Calculated properties

1. NaLaVO4 in #129: PBEsol (remark: not the ground state) volume 13 Å³ per atom
2. CaMgTl2Br5Cl in #1: r2SCAN highest zone-centre vibration of the computed cell 266.1 cm⁻¹, energy of mixing from CaMgTl2Cl6 and CaMgTl2Br6 in the R-3 structure -1.433 meV/atom
3. Al2PSb in #160, at 1 GPa: r2SCAN (remark: without LO-TO splitting) highest zone-center phonon 426 cm⁻¹
4. HfScPdAu3 in #44: TM volume 18 Å³ per atom
5. B1 HfN, +1.6% uniaxial strain along [111], other dimensions held: PBEsol computed band gap 0.0 eV; vs experiment: unstrained HfN (Fm-3m): band gap 0 eV (a metal, no gap)
6. BaCu2As2 in P4/nmm, +1.2% shear strain between [001] and [100]: r2SCAN density of states within about 0.2 eV of the Fermi level 0.387 states/eV per atom, energy relative to the unstrained cell 0.549 meV/atom, shear stress 0.725 GPa
7. Ta2AsP in #160: PBEsol elastic constant C13 182.8 GPa, elastic constant C33 265.7 GPa, elastic constant C44 135.7 GPa, Drude plasma energy (mean over directions) 4.564 eV, Drude plasma energy (in the basal plane) 4.737 eV, resistivity times mean free path, ρλ (mean over directions) 12.54 10⁻¹⁶ Ω m²
8. MnCu in #123: LDA magnetic moment 0.0 μB per atom
9. Sc4As3S in #65: HISS+SOC density of states within about 0.2 eV of the Fermi level 0.184 states/eV per atom
10. In2Al2PAs3 in P-4m2: PBEsol0 computed band gap 2.3 eV
11. CaTlO6I in #149, on the lattice of BaTlO6I: HSE06 computed band gap 2.8 eV
12. Mo2Si in #139: LDA formation energy -0.2 eV per atom